Computed values

When LiO3V in C2/c, no. 15 is calculated with r²SCAN, the bulk modulus is 20 GPa.

When a (10-1)-oriented surface of CsInSb4 in C2, no. 5 is calculated with r2SCAN+rVV10, the surface energy is 0.4 J/m2.

We ran HSE06 on O9Y2Zr3 in P-1, no. 2 and found that its computed least direct gap is 5.34 eV and its computed band gap with spin-orbit coupling is 5.31 eV.

When CSc in I-42d, no. 122 is calculated with r²SCAN, the shear modulus is 58 GPa and the Young's modulus is 151 GPa.

When a (310)-oriented surface of Si2V in Ccce, no. 68 is calculated with r²SCAN, the surface energy is 2.2 J/m2.

When InS in R-3m, no. 166 is calculated with r²SCAN, the energy of formation is -0.6 eV/atom. As measured, InS (Pnnm) has a formation enthalpy of -33 kcal/mol (298 K).

When Bi2ClIO2 in P4/nmm, no. 129 is calculated with r2SCAN+rVV10, the energy of formation is -1.3 eV/atom.

We ran HSE06 on HSbSrZn in R-3m, no. 166 and found that its computed band gap is 0.9 eV.